HfZrO₄ (#115) (+1% biaxial strain in the (001) plane) was studied in PBE, where its perpendicular strain ε⊥ along the (001) normal equals -0.392 %.
ZrHf₃O₈ (#111) (-2.25% biaxial strain in the (001) plane) was studied in r²SCAN, where its perpendicular strain ε⊥ along the (001) normal equals 1.147 %.
Within PBEsol, tetragonal ZrO₂ (+1.2% biaxial strain in the (001) plane) is found to have a perpendicular strain ε⊥ along the (001) normal of -0.472 %.
BaSrHf2O6 (P4/mmm) (-1% biaxial strain in the (001) plane) was studied in PBE, where its perpendicular strain ε⊥ along the (001) normal equals 0.489 %.
stannite SnMnCu₂S₄ (+0.75% biaxial strain in the (001) plane) was studied in PBEsol, where its perpendicular strain ε⊥ along the (001) normal equals -1.017 %.
CrZrN₂ (#123) (+1.5% biaxial strain in the (001) plane) was studied in PBEsol, where its perpendicular strain ε⊥ along the (001) normal equals -0.479 %.
AuCoMoTi (#99) (-0.8% biaxial strain in the (001) plane) was studied in PBE, where its perpendicular strain ε⊥ along the (001) normal equals 1.022 %.
In3GaAl2Sb6 (P-4m2) (+1% biaxial strain in the (001) plane) was studied in PBEsol, where its perpendicular strain ε⊥ along the (001) normal equals -1.087 %.
Within rev-vdW-DF2, SnCuO₂ (#99) (-1.5% biaxial strain in the (001) plane) is found to have a perpendicular strain ε⊥ along the (001) normal of 5.572 %.
Al₄CuRu (#123) (+1% biaxial strain in the (001) plane) was studied in r²SCAN, where its perpendicular strain ε⊥ along the (001) normal equals -0.466 %.
NiPtCoFe₃ (#99) (+0.5% biaxial strain in the (001) plane) was studied in PBEsol, where its perpendicular strain ε⊥ along the (001) normal equals -0.673 %.
double perovskite WMgSr₂O₆ (#87) (-3.6% biaxial strain in the (001) plane) was studied in PBE, where its perpendicular strain ε⊥ along the (001) normal equals 3.306 %.
Pb2CuTeO6 (I4/m) (-1% biaxial strain in the (001) plane) was studied in r²SCAN, where its perpendicular strain ε⊥ along the (001) normal equals 1.489 %.
Within PBEsol, Y2Sc2InN5 (I4/mmm) (-2.4% biaxial strain in the (001) plane) is found to have a perpendicular strain ε⊥ along the (001) normal of 1.554 %.
Within rev-vdW-DF2, alpha-PbO (P4/nmm) (+1.5% biaxial strain in the (001) plane) is found to have a perpendicular strain ε⊥ along the (001) normal of -2.424 %.
T-phase FeBiO₃ (+1.5% biaxial strain in the (001) plane) was studied in rev-vdW-DF2, where its perpendicular strain ε⊥ along the (001) normal equals -2.019 %.
Within PBEsol, Sn₄PbSe₅ (#139) (+1.2% biaxial strain in the (001) plane) is found to have a perpendicular strain ε⊥ along the (001) normal of -0.192 %.
Cs2NiO2 (I4/mmm) (-0.8% biaxial strain in the (001) plane) was studied in PBEsol, where its perpendicular strain ε⊥ along the (001) normal equals 0.555 %.
Within PBEsol, SnMnAg₂S₄ (#121) (-2% biaxial strain in the (001) plane) is found to have a perpendicular strain ε⊥ along the (001) normal of 2.845 %.
Within PBE, InTe₂ (#164) (-1% biaxial strain in the (001) plane) is found to have a perpendicular strain ε⊥ along the (001) normal of 1.169 %.
Within PBEsol, HfCo₂Si₂ (#139) (-1.2% biaxial strain in the (001) plane) is found to have a perpendicular strain ε⊥ along the (001) normal of 0.913 %.
Ti₂BaSrO₆ (#123) (-2% biaxial strain in the (001) plane) was studied in PBEsol, where its perpendicular strain ε⊥ along the (001) normal equals 1.369 %.
Cu2In2SnSb (P-4m2) (+4.5% biaxial strain in the (001) plane) was studied in PBEsol, where its perpendicular strain ε⊥ along the (001) normal equals -3.535 %.
Cu₂NF (#115) (+1.5% biaxial strain in the (001) plane) was studied in PBE, where its perpendicular strain ε⊥ along the (001) normal equals -1.047 %.